DFT results

At the PBEsol level, ScPd2Ga in P63/mmc (remark: without LO-TO splitting) shows a top optical phonon of 217 cm⁻¹.
According to r2SCAN, In7AsSb6 in R3m (remark: without LO-TO splitting) has a top optical phonon of 207 cm⁻¹.
At the PET-OMat-S (machine-learned potential) level, monoclinic Ga2S2Se in Cc (-3% biaxial strain in the (001) plane) (remark: without LO-TO splitting) shows a top optical phonon of 382 cm⁻¹.
According to PET-OMAD-S (machine-learned potential), monoclinic Cu3Si2 in C2/m (remark: without LO-TO splitting) has a top optical phonon of 310 cm⁻¹.
According to r2SCAN, trigonal MgHg2Zn5S8 in P3m1 (remark: without LO-TO splitting) has a top optical phonon of 403 cm⁻¹.
At the MACE-MPA-0 (machine-learned potential) level, tetragonal FeIr2Al3 in P4/mmm (remark: without LO-TO splitting) shows a top optical phonon of 365 cm⁻¹.
At the GFN1-xTB (tight binding) level, CV2 in P-3m1 (+1% uniaxial strain along [0001]) (remark: without LO-TO splitting) shows a top optical phonon of 422 cm⁻¹.
According to HSE06+D3(BJ), monoclinic InAlGa2TeSe3 in Cm (+1.6% biaxial strain in the (100) plane, other dimensions held) (remark: without LO-TO splitting) has a top optical phonon of 383 cm⁻¹.
At the SevenNet-0 (machine-learned potential) level, orthorhombic HfMoGe in Pnma (remark: without LO-TO splitting) shows a top optical phonon of 239 cm⁻¹.
According to r2SCAN, tetragonal GaMoO4F in P4/nmm (at 8 GPa) (remark: without LO-TO splitting) has a top optical phonon of 1035 cm⁻¹.
At the r2SCAN level, tetragonal Sc2CoPd in P4/mmm (remark: doubtful; without LO-TO splitting) shows a top optical phonon of 278 cm⁻¹.
At the PBEsol level, RbZnSb in P63/mmc (remark: without LO-TO splitting) shows a top optical phonon of 204 cm⁻¹.